Simulation summary

crystal  symmetry  case  functional  remark  result  observed
γ-LiFeO2  -  -  r2SCAN+U  -  maximum on-site magnetic moment 3.96 μB; spontaneous magnetization 0.00 T; ferromagnetic stabilization energy relative to the lowest competing magnetic order -176 meV per magnetic atom  ordered moment 4.5 μB (tetragonal, for Fe, 77 K)
In4WO5  I4/m  -  r2SCAN+rVV10  -  net magnetization 0.00 μB per atom  -
AgPbZrNbO6  R3  -  DFT-r2SCAN  -  bulk modulus B_0 130 GPa  -
Bi14O14(TeO3)4TeSe2  Fmm2  (100) surface  r2SCAN+rVV10  -  γ_surf 0.31 J/m²  -
ScSi  Pnma  spin-orbit: if heavy  DFT-r2SCAN  -  phonon-limited resistivity at 300 K along the most conductive direction (r2SCAN, with any spin-orbit correction) 9.50 uOhm cm; ρ_max/ρ_min over directions (r2SCAN, SOC-corrected where applicable) 4.52; Ziman resistivity ρ_e-ph at T = 77 K (r²SCAN plus SOC correction, if any) 1.51 uOhm cm; r2SCAN phonon-limited temperature coefficient of resistivity α at 300 K with any correction for spin-orbit coupling 0.411 % per K; Drude relaxation time at 300 K (r2SCAN, with any spin-orbit correction) 18.9 fs; ħω_p (r²SCAN) 3.72 eV  -
LuBi  P-6m2  -  Boltzmann transport at a constant relaxation time (r2SCAN's bands fitted to HSE06's, with spin-orbit coupling)  -  thermopower of the undoped material at 600 K 23 uV/K; conductivity effective mass at an electron concentration of 10²⁰ cm⁻³ and 600 K 0.36 mₑ; S (n-type, 10²⁰ cm⁻³, 600 K, constant τ) 2 uV/K; p-type conductivity mass at 600 K and a doping level of 10²⁰ cm⁻³ 0.17 mₑ; CRTA Seebeck coefficient α at a p-type carrier density of 10²⁰ cm⁻³ and 600 K 40 uV/K; Fermi surface complexity factor at 600 K for an electron concentration of 10²⁰ cm⁻³ 11.5  -
Cu2ScGaO4  P-3m1  -  r2SCAN+U  -  net magnetization 0.00 μB per atom  -
TlAgI2  I4/mcm  carriers: electrons  a thermal average over PBEsol's bands (fitted to HSE06's, with spin-orbit coupling)  -  electron conductivity mass m*_c from the HSE06 band structure 0.498 mₑ  -
CsMg2BiSe  Cmcm  -  DFT-HSE06  -  calculated direct band gap 2.25 eV  -
(112)-oriented BeZnSb4 surface  P4_1  -  DFT-r2SCAN  may be polar  γ_surf 0.56 J/m²  -
Cs2S  P-3m1  -  HSE06+D3  -  E_f -1.12 eV/atom  Cs2S (Pnma): formation enthalpy -87 kcal/mol (298 K)
Sc3P2S  Immm  -  phonons alone in PBEsol, at 300 K  -  electron MFP at 300 K 13.6 nm  -
ScAl3O6  Pbcn  -  DFT-r2SCAN  -  net magnetization 0.00 μB per atom  -
BiSb2Te  R3m  -  r2SCAN+rVV10  -  E_f 0.00 eV/atom  -
Rb8In27Sb19  P-4  -  r2SCAN+rVV10  -  phononic thermal conductivity κ_ph parallel to the crystallographic a axis at 300 K from the BTE at the r2SCAN level 0.68 W/mK; component of the lattice thermal conductivity tensor along b at 300 K (DFT-r2SCAN, BTE) 0.68 W/mK; c-axis lattice thermal conductivity at 300 K from the Boltzmann transport equation with r2SCAN 0.70 W/mK; MFP below which phonons contribute 50% of κ_lat at 300 K (r²SCAN, BTE) 46.3 nm; mean κ_lat at 300 K with no phonon–isotope scattering (r2SCAN phonon BTE) 0.69 W/mK; 4-phonon to total scattering rate ratio for heat-carrying modes (phonon BTE, r2SCAN, 300 K) 13.6 %  -
(101)-oriented CdAlSiAs3 surface  P2_1  -  DFT-r2SCAN  -  γ_surf 0.61 J/m²  -
Sr3Ca2LuAlSn5O18  P2_1/m  -  DFT-HSE06  -  volume 12.2 Å³/atom  -
Ir4ZnAl3  Im-3m  -  DFT-r2SCAN  -  volume 13.4 Å³/atom  -
Ca4ZnGa3  Pmm2  -  DFT-r2SCAN  -  r2SCAN square-wire resistivity ρ (w = 8 nm, T = 300 K) 35.9 uOhm cm  -
(001)-oriented Ca3AlSb3 surface  Pnma  -  DFT-r2SCAN  -  γ_surf 0.53 J/m²  -
ordered K0.25Na2.75AlF6  R3  -  HSEsol  -  mass per unit volume 2.95 g cm⁻³; energy relative to the most stable decomposition products 17 meV per atom  -
Y4RuGe8  P-1  -  DFT-r2SCAN  -  calculated E_gap 0.00 eV  -
CoAs2  P2_1/c  -  Meep, on r2SCAN with the gap of HSE06  -  WGP ER (λ = 365 nm) 46.6 dB; wire grid polarizer transmission (365 nm) 60 %  -
(114)-oriented Mn3Cu2As3 surface  I4/mmm  -  DFT-r2SCAN  -  work function Φ 4.61 eV  -